Calculated properties

We ran r2SCAN on HSE06 geometries on La on Zr's site next to a vacancy of O in HfZrO4 (Pc) (polar orthorhombic phase, Hf and Zr in alternate (001) planes, charge 0, spin 1/2, on the O site with 1 Hf and 2 Zr at a mean 2.11 Å, about C1 symmetry) and found that its total spin population on the Hf atoms is 0.28 electrons, its total spin population on the La atoms is 0.20 electrons, its total spin population on the O atoms is 0.32 electrons and its total spin population on the Zr atoms is 0.20 electrons. When a surface Zr atom (bonded to 6 O and H; 1.4 Å below the adsorbate-free surface's top heavy atom; one of 3 alike) beside intact adsorbed Si2H6 on bare monoclinic ZrO2(-111) (coverage 0.75 per nm²) is calculated with r2SCAN ΔSCF on r2SCAN+rVV10 geometries (remark: its lab check passed, but had no case like this; its calibration, in a metal, may not carry over; at best metastable, as a reacted form is lower; less sure, as electrons probably drifted into a level that the hole pulls down; less sure for a transition metal in a compound), the Zr 3d5/2 BE (vs. E_vac of the adsorbate-free surface, one-point calibration to experiment) is 186.64 eV. When a neutral Sn atom on In's site in clean InSb(110) surface (1.80 nm² cell) is calculated with r2SCAN+rVV10, the Bader charge of Sn in the top atomic layer is 0.29 e, the net atomic charge of Sn from Bader analysis, second layer is 0.37 e, the Bader charge of Sn in the third atomic layer is 0.39 e, the Sn Bader charge (4th atomic layer) is 0.40 e and the net Bader charge on the Sn atom in the sixth atomic layer is 0.40 e. We ran HSE06 hybrid DFT on a complex of an Y-on-Hf substitution and the H interstitial in monoclinic HfO2 (P21/c, monoclinic) (charge +1, spin 1/2, about C1 symmetry, nucleus: O with 3 Hf at 2.06 to 2.16 Å, 2.64 Å from the atom with the most spin) and found that its l = 1 component of the spin population in the atom's PAW sphere is 0.075 electrons. We ran GGA-PBEsol on the band of the antisymmetric C-H stretch of CH3 bonded to Si (mixed with the antisymmetric C-H stretch of CH3 bonded to N; 4 modes per cell) at the reacting site after the step SiMe2(NMe2)2 → SiMe2(NMe2)* + NMe2* on bare α-Al2O3(0001) (1.4 nm² cell) (remark: such values missed their lab check in r2SCAN+rVV10; other bonds also changed, which the equation doesn't show; the product may have lower forms) and found that its intensity-weighted average harmonic wavenumber is 3002 1/cm. When the reaction Si-C + CH3OH → Si-OCH3 + H-C of one molecule with one Si-C bond in Si28B24N54C8H10 model of amorphous SiBCN with 8 at.% hydrogen (at one 1.81 Å bond picked as typical, with the attacked Si bonded to 2 N and 2 C, and the leaving C to 2 B and 2 Si at angles of 81°, 104° and 132° to the bond, in the product) is calculated with r2SCAN+rVV10 (remark: the glass is a bond-switching model; other bonds change too; the attacked bond doesn't fully break), the Bader effective charge of the Si being attacked is 2.99 e, the Bader charge q(C) of the leaving atom is -2.21 e, the Bader effective charge of the O atom originating from the molecule is -1.33 e and the Bader effective charge of the H atom that undergoes transfer is 0.06 e. We ran r2SCAN+rVV10//rev-vdW-DF2 on MoF6 adsorbed on Si-terminated Mo3Si(110) precovered with 17.7 Mo per nm² (1.35 nm² cell) (remark: the same calculation in rev-vdW-DF2 missed its lab check on clean surfaces; it may split as it lands) and found that its chemisorption or physisorption energy (negative if bound) is -6.48 eV. When the gas-phase protolysis ScBr3 + CH3C(O)OH → Sc(CH3C(O)O)Br2 + HBr is calculated with CCSD(T)//ωB97X-D3(BJ) (remark: the same calculation in ωB97M-V missed its lab check on activation energies; the saddle lies below the separated products; its basis overbinds saddles with such heavy atoms, so the barrier is probably too low), the H(TS) − H(separated reactants) at 298 K on the singlet (S = 0) surface is -83.0 kJ/mol.